Crystal; Symmetry; Method; Result
Na2 O2 Pd1; Immm; r2SCAN meta-GGA; "NN Pd–O separation 2.04 Å; NN Na–O separation 2.31 Å"
RbEu3F10; Fm-3m; r2SCAN meta-GGA; "E_hull 0.0 meV atom⁻¹; cohesive energy per atom 5.02 eV/atom; calculated density 5.84 g/cm^3"
Ta3Rh; Pm-3n; r2SCAN meta-GGA; "tantalum electric field gradient (Vzz) 17.9 ×10²¹ V/m²; Ta quadrupolar asymmetry parameter ηQ 0.00; modulus of the tantalum nuclear quadrupole coupling e²Qq/h 1372 MHz; highest NQR transition frequency for Ta 294 MHz; rhodium electric field gradient (Vzz) 0.00 ×10²¹ V/m²"
Bi1 Pt1 Sr1; P-6m2; r2SCAN+rVV10; "interband contribution to ε2 at 0.5 eV 2.7; interband contribution to ε2 at 0.75 eV 2.3; interband contribution to ε2 at 1 eV 6.4; interband contribution to ε2 at 1.25 eV 18; interband contribution to ε2 at 1.5 eV 20; interband contribution to ε2 at 2 eV 7.3"